{"formula": "lanthanum yttrium oxide (LaYO₃)", "sg": "#156", "xc": "DFT-PBEsol", "lattice constant a [Å]": 3.782, "lattice constant c [Å]": 5.918}
{"formula": "Nb2CS2", "sg": "R-3m", "case": "Ta substituting for Nb, 25% Ta", "xc": "PBE+D3(BJ)", "lattice constant a [Å]": 3.253, "lattice constant c [Å]": 25.05, "mean distance from the doped site to its 6 nearest neighbours [Å]": 2.348, "change in volume per atom [%]": 0.435}
{"formula": "CdNiTi₂O₆", "sg": "#146", "xc": "DFT-PBE", "lattice constant a [Å]": 5.194, "lattice constant c [Å]": 14.34}
{"formula": "MgCdSSe", "sg": "R3m", "xc": "DFT-PBEsol", "lattice constant a [Å]": 4.157, "lattice constant c [Å]": 20.25}
{"formula": "Al₈As₇Sb", "sg": "#6", "xc": "DFT (r2SCAN)", "lattice constant a [Å]": 9.671, "lattice constant b [Å]": 4.049, "lattice constant c [Å]": 9.672}
{"formula": "HfTi₂N₃", "sg": "#139", "xc": "DFT-PBE", "lattice constant a [Å]": 3.089, "lattice constant c [Å]": 13.14, "density [g/cm³]": 8.374, "mean distance to the nearest neighbour [Å]": 2.107, "shortest distance between two atoms [Å]": 2.069}
{"formula": "B2 AlRu", "case": "Sc(Al), with 3.7% scandium", "xc": "DFT-PBEsol", "lattice constant a [Å]": 2.984, "mean distance from the doped site to its 8 nearest neighbours [Å]": 2.657, "change in volume per atom [%]": 0.749}
{"formula": "tin diselenide (SnSe₂)", "sg": "#122", "xc": "DFT-PBEsol", "lattice constant a [Å]": 5.786, "lattice constant c [Å]": 10.80, "density [g/cm³]": 5.081, "mean distance to the nearest neighbour [Å]": 2.553, "shortest distance between two atoms [Å]": 2.553, "observed": "SnSe2 (trigonal, P-3m1): density = 6.01 g/cm³"}
{"formula": "GeSb2Te4", "sg": "R-3m", "xc": "DFT (r2SCAN)", "lattice constant a [Å]": 4.293, "lattice constant c [Å]": 39.30, "observed": "a = 4.24, c = 41.125 Å (stable, layered)"}
{"formula": "SnGeSb₄Te₈", "case": "Pb(Sb) (site 3 of 4) in a sheet, with 25% lead", "xc": "DFT (LDA)", "lattice constant a [Å]": 4.184, "lattice constant b [Å]": 7.298, "height between the outermost atoms [Å]": 11.11, "mean distance from the doped site to its 6 nearest neighbours [Å]": 3.153, "change in area per atom [%]": -0.301}
{"formula": "hafnium titanate (HfTiO₄)", "sg": "#12", "xc": "DFT-PBEsol", "lattice constant a [Å]": 10.77, "lattice constant b [Å]": 3.885, "lattice constant c [Å]": 7.753}
{"formula": "Ga₆PAs₅", "sg": "#156", "case": "Hg(Ga) (site 3 of 6), 1 out of 18", "xc": "DFT (LDA)", "lattice constant a [Å]": 3.956, "lattice constant c [Å]": 19.38, "mean distance from the doped site to its 4 nearest neighbours [Å]": 2.532, "change in volume per atom [%]": 1.053}